DFT results

Pr2Fe3B12 in Pmm2 by PBE → G-modulus 133 GPa, Young's modulus (Y) 327 GPa
HgSc2Se4 in P-1 by r2SCAN+rVV10 → G-modulus 26 GPa, Young's modulus (Y) 63 GPa
Ni5Cu4Be3 in P4/mmm by r²SCAN → G-modulus 87 GPa, Young's modulus (Y) 225 GPa
C15 HfW2 by PBE → G-modulus 95 GPa, Young's modulus (Y) 249 GPa
diindium triselenide in R3m by r2SCAN+rVV10 → G-modulus 16 GPa, Young's modulus (Y) 41 GPa
Ni2Ga in Pnma, no spin by PBE → G-modulus 52 GPa, Young's modulus (Y) 142 GPa
AuNbS2 in P6_3/mmc by r²SCAN → G-modulus 50 GPa, Young's modulus (Y) 130 GPa
LuRu2P2 in I4/mmm by r²SCAN → G-modulus 108.6 GPa, Young's modulus (Y) 274 GPa
MgNiIn2 in Cmcm by r²SCAN → G-modulus 29 GPa, Young's modulus (Y) 78 GPa
Zr3V5N4 in Pmm2, non-spin-polarized by PBE → G-modulus 125 GPa, Young's modulus (Y) 314 GPa
EuZr4S5 in P63/mmc by r²SCAN → G-modulus 76 GPa, Young's modulus (Y) 189 GPa
MgNiSi in Cmcm, non-spin-polarized by r²SCAN → G-modulus 80 GPa, Young's modulus (Y) 200 GPa